Simulation summary

Task: estimate the r²SCAN+D3(BJ)-ATM result for a substitutional Nb impurity at the Mg site (Nb_Mg) in calcium titanate-type magnesium aluminium oxide (1 out of 10).
Answer: net spin magnetic moment per cell 1 μ_B and highest spin magnetic moment among all atomic sites 0.593 μ_B

Q: What does optB88-vdW give for a substitutional Ti impurity at the Mo site (Ti_Mo) (site 1 of 2) in α-nickel(II) molybdate (1 out of 4)?
A: The net spin magnetic moment per cell is 6 μ_B and the highest spin magnetic moment among all atomic sites is 1.511 μ_B.

Task: estimate the r²SCAN+rVV10 result for a substitutional Co impurity at the Pd site (Co_Pd) in NiPdFe3Mn (Pm, no. 6) (1 out of 6) (remark: doubtful: a reported test of magnetic order or of stability may not show what is said of it).
Answer: net spin magnetic moment per cell 82.82 μ_B and highest spin magnetic moment among all atomic sites 3.650 μ_B

Task: estimate the vdW-DF result for a substitutional Ti impurity at the Y site (Ti_Y) (site 2 of 4) in NiPdY6 (Pmc2_1, no. 26) (1 out of 24) (remark: doubtful: the moment doesn't fit the electron count, so bands are partly filled on this k-mesh).
Answer: net spin magnetic moment per cell 0.679 μ_B and highest spin magnetic moment among all atomic sites 1.101 μ_B

Q: What does WC give for a substitutional Re impurity at the Ga site (Re_Ga) in spinel zinc gallium oxide (Fd-3m, no. 227) (25% Re-doped) (remark: doubtful: the moment doesn't fit the electron count, so bands are partly filled on this k-mesh)?
A: The net spin magnetic moment per cell is 2.139 μ_B and the highest spin magnetic moment among all atomic sites is 1.081 μ_B.

Q: What does LDA give for a substitutional Y impurity at the Zr site (Y_Zr) in ZrSrP2O8 (P-1, no. 2) (1 out of 4)?
A: The net spin magnetic moment per cell is 0.995 μ_B and the highest spin magnetic moment among all atomic sites is 0.277 μ_B.

Q: What does optB88-vdW give for a neutral H vacancy (V_H) in Cs3H2Br (P-3m1, no. 164) (calculated in a cell of 24 atoms)?
A: The net spin magnetic moment per cell is 1 μ_B and the highest spin magnetic moment among all atomic sites is 0.135 μ_B.

Q: What does HSE06 give for a neutral P vacancy (site 4 of 5) in In3Al3P5Sb (Cm) (36-atom cell) (remark: doubtful)?
A: The net spin magnetic moment per cell is 0.250 μ_B and the highest spin magnetic moment among all atomic sites is 0.028 μ_B.

Task: estimate the r2SCAN result for a substitutional N impurity at the S site (N_S) in Pu2O2S (plutonium(III) oxysulfide) (P-3m1, no. 164) (1 out of 6).
Answer: net spin magnetic moment per cell 59 μ_B and highest spin magnetic moment among all atomic sites 4.900 μ_B

Task: estimate the PBEsol result for a neutral Co vacancy (V_Co) in Co3Ir3MoW (P-6m2, no. 187) (calculated in a cell of 24 atoms) (remark: doubtful).
Answer: net spin magnetic moment per cell 3.001 μ_B

Task: estimate the HSE06 result for a substitutional W impurity at the Re site (W_Re) in Re2K4OCl10 (Fmmm, no. 69) (1 out of 4) (remark: not the ground state).
Answer: net spin magnetic moment per cell 5 μ_B

Q: What does rVV10 give for a substitutional As impurity at the Te site (As_Te) (site 1 of 3) in ordered GaTe0.375Se0.5S0.125 (P1, no. 1) (1 out of 6) (remark: doubtful)?
A: The net spin magnetic moment per cell is 0.494 μ_B and the highest spin magnetic moment among all atomic sites is 0.038 μ_B.

Q: What does r2SCAN give for a neutral Cu vacancy (next to 6 Cu and 8 Ti) in Ti4MoCu3 (P4/mmm) (32-atom cell) (remark: doubtful)?
A: The net spin magnetic moment per cell is 10.05 μ_B.

Q: What does PBEsol give for a substitutional Ba impurity at the Rb site (Ba_Rb) (next to 2 Br and 4 Cl) in ordered RbCl0.75Br0.25 (I4/mmm, no. 139) (1 out of 16) (remark: doubtful)?
A: The net spin magnetic moment per cell is 0.250 μ_B and the highest spin magnetic moment among all atomic sites is 0.047 μ_B.

Q: What does PBEsol give for neutral antisite Al on the As sublattice (Al_As) in ordered Ga0.75Al0.25P0.5As0.5 (Cmm2, no. 35) (calculated in a cell of 32 atoms) (remark: doubtful: the moment doesn't fit the electron count, so bands are partly filled on this k-mesh)?
A: The net spin magnetic moment per cell is 0.886 μ_B and the highest spin magnetic moment among all atomic sites is 0.126 μ_B.

Q: What does optB86b-vdW give for a substitutional Pt impurity at the In site (Pt_In) in wolframite indium orthotantalate (25% Pt-doped)?
A: The net spin magnetic moment per cell is 0.999 μ_B and the highest spin magnetic moment among all atomic sites is 0.568 μ_B.